Computed values

At the optB88-vdW//rev-vdW-DF2 level, the reaction Rh(hfac)(CO)2* + O* → Rh(CF3C(O)CC(CF3)O)(CO)2* + OH* on Rh(111) precovered with 7.6 O per nm² (1.57 nm² cell, hfac: hexafluoroacetylacetonate) (remark: the same calculation in rev-vdW-DF2 missed its lab check on clean surfaces' barriers; the layer rearranges into a higher form than its reference, and a lower one may exist; the layer has a lower arrangement that the search missed; the barrier may be too high, as the path starts above the reactants' lowest state; the search may have missed a lower arrangement of the layer) shows a barrier height from the separately adsorbed reactants of 2.71 eV.